DFT results

When monoclinic MoAu5 in P2/m, monoclinic (+1.6% biaxial strain in the (001) plane, other dimensions held) is calculated with DFT (PBEsol), the avg. NN distance r_NN is 2.809 angstrom, the minimum distance from Mo to its nearest neighbors is 2.808 angstrom and the maximum first-shell bond length around molybdenum is 2.985 angstrom.
We ran DFT-LDA on CrRu3 in Pm-3m (+2.4% uniaxial strain along [001]) and found that its calculated electronic band gap is 0.0 eV.
We ran vdW-DF-C09 on orthorhombic BaMg5Ni2 in Immm, orthorhombic and found that its N(E) within ~0.2 eV of E_F is 0.623 states/eV per atom.
We ran vdW-DF2 on Na2MgCl2Br2 in Cmmm (remark: doubtful) and found that its directionally averaged hole effective mass (harmonic mean) is 1.477 m0.
We ran PBEsol+DMFT on MnAl in Pm-3m (+0.5% biaxial strain in the (110) plane) and found that its calculated electronic band gap is 0.0 eV.
We ran HSE06 hybrid DFT on rhombohedral CdSnSi2O6 in R-3, rhombohedral (remark: doubtful: it includes the strain energy of another functional's geometry) and found that its E_f is -2.1 eV/atom.
When cubic CaInBr6 in Fm-3m, cubic is calculated with DFT-LDA, the E_f is -1.3 eV/atom.
When hexagonal La3RhCd3Sn2 in P-62m, hexagonal is calculated with BLYP, the calculated electronic band gap is 0.0 eV.